Calculated properties

barium copper telluride BaCu2Te2 [Pnma], temp. 300 K
functional: r2SCAN+rVV10
lattice thermal conductivity: 0.49 W/(m K)
isotopically pure lattice thermal conductivity: 0.49 W/(m K)
lattice thermal conductivity in 100 nm grains: 0.47 W/(m K)
lattice thermal diffusivity: 0.31 mm²/s
isochoric heat capacity: 1.60 MJ/(m³ K)
heat capacity weighted anharmonic linewidth percent of frequency: 7.6
observed: thermal conductivity 2.3 W/(m K) (300 K, as-prepared, degenerate semiconductor, probably Cu-deficient)

Ca5N6Si2 [C2/m], temp. 300 K
functional: r²SCAN
lattice thermal conductivity (a): 2.4 W/(m K)
lattice thermal conductivity (b): 1.7 W/(m K)
lattice thermal conductivity (c): 1.9 W/(m K)

aluminum fluoride AlF3 [P4/nmm], temp. 600 K
functional: r²SCAN
lattice thermal conductivity (a): 3.4 W/(m K)
lattice thermal conductivity (b): 3.4 W/(m K)
lattice thermal conductivity (c): 3.1 W/(m K)

Zn2(PO4)(OH) [P-1], at 300 K
functional: r²SCAN
lattice thermal conductivity (a): 3.9 W/(m K)
lattice thermal conductivity (b): 4.1 W/(m K)
lattice thermal conductivity (c): 3.0 W/(m K)